Crystal  Space group  Case  Functional  Remark  Result  observed
Ga₄Al₃P₃As₄  Imm2, no. 44  -  r²SCAN  -  lattice constant a 3.947 Å; lattice constant b 3.948 Å; lattice constant c 39.02 Å  -
tau-manganese aluminum  P4/mmm, no. 123  Nb substituting for Al (NbAl), 6.25% Nb doping  r²SCAN  -  lattice constant a 2.749 Å; lattice constant c 3.574 Å; mean distance from the doped site to its 12 nearest neighbours 2.704 Å; change in volume per atom 0.881 %  -
Sc₆Sn₂O  P-3m1, no. 164  -  r²SCAN  -  lattice constant a 6.323 Å; lattice constant c 5.151 Å  -
FeF2  C2/m  -  GGA-PBEsol  not the ground state  lattice constant a 15.42 Å; lattice constant b 2.824 Å; lattice constant c 5.090 Å; density 4.224 g/cm³; mean distance to the nearest neighbour 2.023 Å; β of the conventional cell 92.96 °  FeF2 (rutile, P42/mnm): density = 4.28 g/cm³
RuPtNi₂Al₂  -  thin film exposing the (110) face, film thickness ~8 Å  GGA-PBEsol  -  lattice constant a 3.944 Å; lattice constant b 9.672 Å; mean distance to the nearest neighbour 2.445 Å; height between the outermost atoms 6.299 Å  -
HfGaF₅  C2/c, no. 15  -  GGA-PBEsol  -  lattice constant a 9.403 Å; lattice constant b 7.573 Å; lattice constant c 8.027 Å  -
zincblende magnesium telluride  -  -  HSE  -  lattice constant a 6.463 Å  a = 6.42 Å (zincblende)
VW₇  P4/mmm, no. 123  -  r²SCAN  -  lattice constant a 4.452 Å; lattice constant c 6.284 Å  -